{"formula": "tetragonal SrPaO₂N", "sg": "I4/mcm, tetragonal", "xc": "r2SCAN shifted to the HSE06 gap", "onset of direct absorption at 1 per μm [eV]": 4.42, "computed onset above band gap [eV]": 0.93, "onset of direct absorption at 10 per μm [eV]": 5.36, "direct absorption at 589 nm [per μm]": 0.00, "efficiency of an ideal solar cell 0.5 μm thick by direct absorption [%]": 0.0}
{"formula": "monoclinic K₃(AsF₆)Cl₂", "sg": "C2/m, monoclinic", "xc": "r2SCAN shifted to the HSE06 gap", "onset of direct absorption at 1 per μm [eV]": 5.27, "computed onset above band gap [eV]": 0.26, "onset of direct absorption at 10 per μm [eV]": 8.35, "direct absorption at 589 nm [per μm]": 0.00, "efficiency of an ideal solar cell 0.5 μm thick by direct absorption [%]": 0.0}
{"formula": "C40H32N2O4", "sg": "P-1", "xc": "r2SCAN+rVV10 shifted to the HSE06 gap", "onset of direct absorption at 1 per μm [eV]": 4.90, "computed onset above band gap [eV]": 0.10, "onset of direct absorption at 10 per μm [eV]": 5.00, "direct absorption at 589 nm [per μm]": 0.00, "efficiency of an ideal solar cell 0.5 μm thick by direct absorption [%]": 0.0}
{"formula": "rhombohedral Rb₂TlGa₃F₁₂", "sg": "R3̄m, rhombohedral", "xc": "r2SCAN shifted to the HSE06 gap", "onset of direct absorption at 1 per μm [eV]": 6.12, "computed onset above band gap [eV]": 0.14, "onset of direct absorption at 10 per μm [eV]": 6.23, "direct absorption at 589 nm [per μm]": 0.00, "efficiency of an ideal solar cell 0.5 μm thick by direct absorption [%]": 0.0}
{"formula": "BaVO3(IO3)", "sg": "P1", "xc": "r2SCAN shifted to the HSE06 gap", "onset of direct absorption at 1 per μm [eV]": 4.20, "computed onset above band gap [eV]": 0.17, "onset of direct absorption at 10 per μm [eV]": 4.27, "direct absorption at 589 nm [per μm]": 0.00, "efficiency of an ideal solar cell 0.5 μm thick by direct absorption [%]": 0.0}
{"formula": "triclinic NaCo₂(SO₃)₂(OH)·H₂O", "sg": "P1̄, triclinic", "xc": "r2SCAN+U+rVV10 shifted to the HSE06 gap", "onset of direct absorption at 1 per μm [eV]": 4.79, "computed onset above band gap [eV]": 0.30, "onset of direct absorption at 10 per μm [eV]": 6.51, "direct absorption at 589 nm [per μm]": 0.00, "efficiency of an ideal solar cell 0.5 μm thick by direct absorption [%]": 0.0}
{"formula": "C9H7N7", "sg": "Pc", "xc": "r2SCAN+rVV10 shifted to the HSE06 gap", "onset of direct absorption at 1 per μm [eV]": 4.40, "computed onset above band gap [eV]": 0.11, "onset of direct absorption at 10 per μm [eV]": 4.43, "direct absorption at 589 nm [per μm]": 0.00, "efficiency of an ideal solar cell 0.5 μm thick by direct absorption [%]": 0.0}
{"formula": "Ag2PbSnCl6", "sg": "R3", "xc": "r2SCAN shifted to the HSE06 gap with spin–orbit coupling", "onset of direct absorption at 1 per μm [eV]": 3.62, "computed onset above band gap [eV]": 0.05, "onset of direct absorption at 10 per μm [eV]": 3.91, "direct absorption at 589 nm [per μm]": 0.00, "efficiency of an ideal solar cell 0.5 μm thick by direct absorption [%]": 0.7}
{"formula": "tetragonal K₄InBr₄Cl", "sg": "I4/m, tetragonal", "xc": "r2SCAN+rVV10 shifted to the HSE06 gap", "onset of direct absorption at 1 per μm [eV]": 3.88, "computed onset above band gap [eV]": 0.02, "onset of direct absorption at 10 per μm [eV]": 3.88, "direct absorption at 589 nm [per μm]": 0.00, "efficiency of an ideal solar cell 0.5 μm thick by direct absorption [%]": 0.1}
{"formula": "thortveitite-type Sc₂Ge₂O₇", "sg": "C2/m, monoclinic", "xc": "r2SCAN shifted to the HSE06 gap", "onset of direct absorption at 1 per μm [eV]": 6.38, "computed onset above band gap [eV]": 0.04, "onset of direct absorption at 10 per μm [eV]": 6.76, "direct absorption at 589 nm [per μm]": 0.00, "efficiency of an ideal solar cell 0.5 μm thick by direct absorption [%]": 0.0}
{"formula": "orthorhombic MnGeN₂", "xc": "r2SCAN shifted to the HSE06 gap", "onset of direct absorption at 1 per μm [eV]": 3.39, "computed onset above band gap [eV]": 0.58, "onset of direct absorption at 10 per μm [eV]": 4.17, "direct absorption at 589 nm [per μm]": 0.00, "efficiency of an ideal solar cell 0.5 μm thick by direct absorption [%]": 1.6}
{"formula": "orthorhombic Na₂CuAlF₇", "sg": "Imma, orthorhombic", "xc": "r2SCAN shifted to the HSE06 gap", "onset of direct absorption at 1 per μm [eV]": 4.53, "computed onset above band gap [eV]": 0.13, "onset of direct absorption at 10 per μm [eV]": 4.62, "direct absorption at 589 nm [per μm]": 0.00, "efficiency of an ideal solar cell 0.5 μm thick by direct absorption [%]": 0.0}
{"formula": "Cs2CuPuBr6", "sg": "C2/m", "xc": "r2SCAN+rVV10 shifted to the HSE06 gap", "onset of direct absorption at 1 per μm [eV]": 3.13, "computed onset above band gap [eV]": 0.09, "onset of direct absorption at 10 per μm [eV]": 5.12, "direct absorption at 589 nm [per μm]": 0.00, "efficiency of an ideal solar cell 0.5 μm thick by direct absorption [%]": 2.4}
{"formula": "monoclinic CsNa(NO₃)₂", "sg": "C2/c, monoclinic", "xc": "r2SCAN shifted to the HSE06 gap", "onset of direct absorption at 1 per μm [eV]": 5.55, "computed onset above band gap [eV]": 0.17, "onset of direct absorption at 10 per μm [eV]": 6.81, "direct absorption at 589 nm [per μm]": 0.00, "efficiency of an ideal solar cell 0.5 μm thick by direct absorption [%]": 0.0}
{"formula": "triclinic Pb₅Zr₄TiO₁₅", "sg": "P1, triclinic", "xc": "r2SCAN shifted to the HSE06 gap", "onset of direct absorption at 1 per μm [eV]": 4.10, "computed onset above band gap [eV]": 0.18, "onset of direct absorption at 10 per μm [eV]": 4.50, "direct absorption at 589 nm [per μm]": 0.00, "efficiency of an ideal solar cell 0.5 μm thick by direct absorption [%]": 0.0}
{"formula": "Cs2Ag2PbF6", "sg": "C2/m", "xc": "r2SCAN shifted to the HSE06 gap", "onset of direct absorption at 1 per μm [eV]": 4.42, "computed onset above band gap [eV]": 0.14, "onset of direct absorption at 10 per μm [eV]": 4.55, "direct absorption at 589 nm [per μm]": 0.00, "efficiency of an ideal solar cell 0.5 μm thick by direct absorption [%]": 0.0}
{"formula": "hexagonal YbRe₃O₁₂", "sg": "P6₃/m, hexagonal", "xc": "r2SCAN shifted to the HSE06 gap", "onset of direct absorption at 1 per μm [eV]": 4.57, "computed onset above band gap [eV]": 0.07, "onset of direct absorption at 10 per μm [eV]": 8.20, "direct absorption at 589 nm [per μm]": 0.00, "efficiency of an ideal solar cell 0.5 μm thick by direct absorption [%]": 0.0}
{"formula": "KTl2InCl6", "sg": "R-3", "xc": "r2SCAN+rVV10 shifted to the HSE06 gap", "onset of direct absorption at 1 per μm [eV]": 5.06, "computed onset above band gap [eV]": 0.30, "onset of direct absorption at 10 per μm [eV]": 5.19, "direct absorption at 589 nm [per μm]": 0.00, "efficiency of an ideal solar cell 0.5 μm thick by direct absorption [%]": 0.0}
{"formula": "monoclinic C₇H₁₁NO₇", "sg": "P2₁, monoclinic", "xc": "r2SCAN+rVV10 shifted to the HSE06 gap", "onset of direct absorption at 1 per μm [eV]": 4.86, "computed onset above band gap [eV]": 0.04, "onset of direct absorption at 10 per μm [eV]": 5.06, "direct absorption at 589 nm [per μm]": 0.00, "efficiency of an ideal solar cell 0.5 μm thick by direct absorption [%]": 0.0}
{"formula": "trigonal K₃IBr₂", "sg": "P3̄m1, trigonal", "xc": "r2SCAN shifted to the HSE06 gap with spin–orbit coupling", "onset of direct absorption at 1 per μm [eV]": 4.88, "computed onset above band gap [eV]": 0.34, "onset of direct absorption at 10 per μm [eV]": 6.03, "direct absorption at 589 nm [per μm]": 0.00, "efficiency of an ideal solar cell 0.5 μm thick by direct absorption [%]": 0.0}
{"formula": "monoclinic C₁₂H₁₆K₂N₁₂O₁₆Zn", "sg": "C2/m, monoclinic", "xc": "r2SCAN+rVV10 shifted to the HSE06 gap", "onset of direct absorption at 1 per μm [eV]": 6.36, "computed onset above band gap [eV]": 0.19, "onset of direct absorption at 10 per μm [eV]": 6.49, "direct absorption at 589 nm [per μm]": 0.00, "efficiency of an ideal solar cell 0.5 μm thick by direct absorption [%]": 0.0}
{"formula": "C3H9Cl3MnN2O2", "sg": "Pca21", "xc": "r2SCAN+U+rVV10 shifted to the HSE06 gap", "onset of direct absorption at 1 per μm [eV]": 5.29, "computed onset above band gap [eV]": 0.06, "onset of direct absorption at 10 per μm [eV]": 6.28, "direct absorption at 589 nm [per μm]": 0.00, "efficiency of an ideal solar cell 0.5 μm thick by direct absorption [%]": 0.0}
{"formula": "monoclinic SrCaGeS₄", "sg": "P2₁/m, monoclinic", "xc": "r2SCAN shifted to the HSE06 gap", "onset of direct absorption at 1 per μm [eV]": 3.66, "computed onset above band gap [eV]": 0.27, "onset of direct absorption at 10 per μm [eV]": 4.54, "direct absorption at 589 nm [per μm]": 0.00, "efficiency of an ideal solar cell 0.5 μm thick by direct absorption [%]": 0.6}
{"formula": "monoclinic TbBiBr₆", "sg": "C2, monoclinic", "xc": "r2SCAN+rVV10 shifted to the HSE06 gap", "remark": "4f levels left out", "onset of direct absorption at 1 per μm [eV]": 4.44, "computed onset above band gap [eV]": 0.05, "onset of direct absorption at 10 per μm [eV]": 4.53, "direct absorption at 589 nm [per μm]": 0.00, "efficiency of an ideal solar cell 0.5 μm thick by direct absorption [%]": 0.0}